Computed values

Ga5PAs2Sb2 (R3m) by PET-MAD-S 1.6 (machine-learned potential) → heat of formation -0.33 eV/atom
CaIn2C2 (P2/m) by DFT (PBE) → heat of formation 0.84 eV/atom
HfZr2GeO8 (Pmm2) by SevenNet-0 (machine-learned potential) → heat of formation -2.83 eV/atom
Mn4O3F5 (Imm2) by PBE+U → heat of formation -2.49 eV/atom
CuGa5Se8 (F-43m) by optB88-vdW → heat of formation -0.45 eV/atom
ScYAl2O6 (P-3m1) by DFT (r2SCAN) → heat of formation -3.53 eV/atom
TiSi2O6 (C222) by DFT (PBEsol) → heat of formation -2.92 eV/atom
IrCo3GeSi3 (R3) by PW91 → heat of formation -0.43 eV/atom
ZnSnAs2 (R3m) by SevenNet-l3i5 (machine-learned potential) → heat of formation -0.16 eV/atom; vs measured: ZnSnAs2 (I-42d): formation enthalpy = -58.6 kJ/mol, or -0.152 eV/atom
Mg14ZnGa (Amm2) by revTPSS (remark: doubtful: it includes the strain energy of another functional's geometry) → heat of formation -0.01 eV/atom
Zr6FeTe2 (P-62m) by SevenNet-0 (machine-learned potential) → heat of formation -0.55 eV/atom
Ca2TiSnO6 (P4/mmm) by DFT (PBEsol) → heat of formation -2.69 eV/atom
Zn5S2Se2Te (R3m) by PET-OMat-S (machine-learned potential) → heat of formation -0.67 eV/atom
Zn4TeSe3 (P-43m) by DFT (PBEsol) → heat of formation -0.58 eV/atom
HfZrO4 (Pc) by DFT (PBE) (remark: doubtful: it includes the strain energy of another functional's geometry) → heat of formation -3.43 eV/atom
Sr2TiNbS6 (P4/mmm) by DFT (PBE) → heat of formation -1.44 eV/atom
Ba2SnTiO6 (P4mm), started as Pm by DFT (LDA) (remark: doubtful: it includes the strain energy of another functional's geometry) → heat of formation -3.02 eV/atom
NaLiMn3O6 (C2) by DFT (PBEsol) → heat of formation -1.81 eV/atom
La3Mn3Al2C2 (P-4m2) by DFT (r2SCAN) (remark: doubtful: it includes the strain energy of another functional's geometry) → heat of formation 0.06 eV/atom
InAl2P2As (P3m1) by LAK → heat of formation -0.57 eV/atom
Fe2MnPdNi4 (Pmmm) by PET-OMat-S (machine-learned potential) (remark: not the ground state) → heat of formation -0.05 eV/atom
NaNi2 (Fd-3m) by PET-OMat-S (machine-learned potential) → heat of formation 0.24 eV/atom
VCoSi (F-43m) by SevenNet-l3i5 (machine-learned potential) → heat of formation -0.43 eV/atom
Ga2Te5 (I4/m) by DFT (PBEsol) → heat of formation -0.21 eV/atom